First-principles data

With DFT-r2SCAN, we obtain for the (101) surface of ScAg3 [I4/mmm] an E<sub>surf</sub> of 1.3 J m-2.

Calculations on a (0001) slab of trigonal Ti<sub>2</sub>W [P-3m1, No. 164] with DFT-r2SCAN yield an E<sub>surf</sub> of 2.3 J m-2.

With r2SCAN+rVV10, we obtain for the (11-20) surface of Nb3TeS3 [P63/m] an E<sub>surf</sub> of 0.7 J m-2.

With r2SCAN+U, we obtain for the (11-20) surface of GaCrO3 [R32] an E<sub>surf</sub> of 1.9 J m-2.

Calculations on a (100) slab of triclinic In<sub>7</sub>GeCAs<sub>7</sub>S<sub>32</sub> [P1, No. 1] with r2SCAN+rVV10 yield an E<sub>surf</sub> of 0.4 J m-2.

With DFT-r2SCAN, we obtain for a (0001) slab of hexagonal RbNbS<sub>2</sub> [P6<sub>3</sub>/mmc, No. 194] an E<sub>surf</sub> of 0.4 J m-2.

Calculations on the (221) surface of Mo3B2 [P4/mbm] with DFT-r2SCAN yield an E<sub>surf</sub> of 3.1 J m-2.

With DFT-r2SCAN, we obtain for a (211) slab of cubic HfCo<sub>5</sub> [F-43m, No. 216] an E<sub>surf</sub> of 2.5 J m-2.

Calculations on the (001) surface of Pt2Zn [Pmma] with DFT-r2SCAN yield an E<sub>surf</sub> of 1.6 J m-2.

With DFT-r2SCAN, we obtain for a (0001) slab of L11 PtCu [R-3m, No. 166] an E<sub>surf</sub> of 1.7 J m-2.

With DFT-r2SCAN, we obtain for a (100) slab of triclinic CsBaSr<sub>2</sub>Mg<sub>7</sub>Al<sub>9</sub>N<sub>16</sub> [P1, No. 1] (remark: may be polar) an E<sub>surf</sub> of 1.4 J m-2.

Calculations on a (130) slab of orthorhombic CuHgSiPS<sub>2</sub> [C222<sub>1</sub>, No. 20] with DFT-r2SCAN yield an E<sub>surf</sub> of 0.4 J m-2.

Calculations on a (0001) slab of hexagonal LuGa<sub>3</sub> [P6<sub>3</sub>/mmc, No. 194] with DFT-r2SCAN yield an E<sub>surf</sub> of 1.1 J m-2.

Calculations on a (211) slab of cubic Ta<sub>6</sub>FeIr [Pm-3, No. 200] with DFT-r2SCAN yield an E<sub>surf</sub> of 3.0 J m-2.

Calculations on a (100) slab of orthorhombic CdSnN<sub>2</sub> with DFT-r2SCAN yield an E<sub>surf</sub> of 1.4 J m-2.

With DFT-r2SCAN, we obtain for a (20-27) slab of hexagonal Mo<sub>2</sub>Tc<sub>2</sub>C<sub>3</sub> [P-6m2, No. 187] an E<sub>surf</sub> of 3.4 J m-2.